Computed values

At the the Boltzmann equation for a metal (r2SCAN, scaled by Ziman's formula, with PBEsol's spin-orbit correction) level, Zr2PbSi3 [Pmmn] shows a r2SCAN Ziman electron-phonon resistivity at 77 K, SOC-corrected where applicable of 6.24 micro-ohm cm.